Computed values

YScAu2Si2 (P3m1), at 4 GPa
functional: DFT (r2SCAN)
computed bandgap: 0.0 eV

Ca2Cu3Ga (R-3m)
functional: hybrid DFT (HSE06)
computed bandgap: 0.0 eV

Mn3Co3Ni2 (Immm), +3% biaxial strain in the (100) plane
functional: DFT (PBEsol)
computed bandgap: 0.0 eV

MgZrPdHg (F-43m)
functional: DFT (PBEsol)
computed bandgap: 0.0 eV

stannic bromide (SnBr4) (C2/c), at 8 GPa
functional: rVV10
computed bandgap: 1.4 eV

GaAl3P2Sb2 (Cm), +3% biaxial strain in the (001) plane
functional: DD-r²SCANH
computed bandgap: 0.8 eV

Hf4InC3 (P63/mmc)
functional: TPSS
computed bandgap: 0.0 eV

Mg2Hg3ZnS6 (P3m1), at 1 GPa
functional: r²SCAN0
computed bandgap: 2.4 eV

SiSeS (Pbcm), Pbcm order with 33% unlike pairs
functional: rev-vdW-DF2
remark: doubtful: it relaxed to a cell whose proportions differ from the given one's by over 8%
computed bandgap: 1.9 eV

Sr4O2TeSe (Amm2)
functional: SG4
computed bandgap: 1.5 eV

Mn3N (P6322), -1.6% biaxial strain in the (10-10) plane
functional: DFT (r2SCAN)
computed bandgap: 0.0 eV

alpha-O (C2/m)
functional: vdW-DF-cx
computed bandgap: 1.4 eV